According to r2SCAN+U, MoW2YO8 in P2/c has an average volume per atom of 12 Å^3/atom. At the r2SCAN level, PbBaTe2 in Fd-3m shows an enthalpy of formation of -1.3 eV atom⁻¹. At the r2SCAN+rVV10 level, a (001)-oriented surface of Ba2OTe in P4/nmm shows a specific surface energy of 0.3 J/m^2. According to HSE06 with spin-orbit coupling, In5AgSe4S4 in F-43m has an E_g(HSE06) − E_g(HSE06+SOC) of 0.00 eV. According to r2SCAN, a (110)-oriented surface of Mn4Cr4Mo4Si23 in C2 (non-spin-polarized) (remark: may be polar) has a specific surface energy of 2.1 J/m^2. According to r2SCAN, half-Heusler MgNiBi in F-43m has a K_0 of 78 GPa. According to r2SCAN+rVV10, Ag3F4 in R-3m has a computed band gap E_g of 0.0 eV. At the r2SCAN+rVV10 level, a (210)-oriented surface of Ni9As8 in Fm-3m (non-spin-polarized) (remark: perhaps lowered by a distortion) shows a specific surface energy of 1.3 J/m^2. At the r2SCAN+rVV10 level, a (0001)-oriented surface of SnSb2I2 in P-3m1 shows a specific surface energy of 0.1 J/m^2. At the r2SCAN level, In6S7 in P21/m shows an enthalpy of formation of -0.7 eV atom⁻¹. At the evGW0 level, Si6C6H7 in Cm shows a computed band gap E_g of 4.3 eV. According to vdW-DF3-opt2, GaBiSe3 in Ama2 has a D_calc of 5.91 g/cm3 and an energy above the convex hull of competing phases of 42 meV/atom.